## Ca3Nb2O8 in C2/m
N12 results
calculated E_gap: 4.40 eV

## Mg2ZnCdSe4 in I-4
DSH results
calculated E_gap: 3.37 eV

## CsYTe2 in R3m, on the lattice of CsBiTe2
HSE06 results
calculated E_gap: 2.26 eV

## Be2Zr in P6/mmm
LAK results
calculated E_gap: 0.00 eV

## Li2Ag2TiSe4 in C222
HSE06 results
calculated E_gap: 2.05 eV

## YbNi2Si2 in I4/mmm, +0.75% biaxial strain in the (100) plane
HSE06 results
calculated E_gap: 0.00 eV

## ZnBiBr in Cmcm, on the lattice of ZnBiI
PBEsol results
calculated E_gap: 0.00 eV

## Na2ScCl5 in P4/mmm
N12-SX results
calculated E_gap: 4.69 eV

## CaY2SnO6 in R3, +4.5% biaxial strain in the (10-10) plane
LDA results
calculated E_gap: 3.05 eV

## InAl3Sb2As2 in Cm
r2SCANh results
calculated E_gap: 0.80 eV

## NiAuBi3 in P2_1/m
HSE06 results
calculated E_gap: 0.00 eV

## zirconium dialuminide in P6/mmm, -3% uniaxial strain along [1-100]
vdW-DF3-opt2 results
calculated E_gap: 0.00 eV
experimental value: unstrained ZrAl2 (P63/mmc): band gap = 0 eV (a metal, no gap)

## Pd4AgAl5 in P4/mmm
HSE06 results
calculated E_gap: 0.00 eV

## Mg3Zn4O7 in R3m, +1% biaxial strain in the (0001) plane
optB88-vdW results
calculated E_gap: 1.37 eV

## AuPSe2 in Pm
rVV10 results
calculated E_gap: 0.00 eV

## CsHgInBr6 in P312
PBEsol+D3(BJ) results
calculated E_gap: 2.18 eV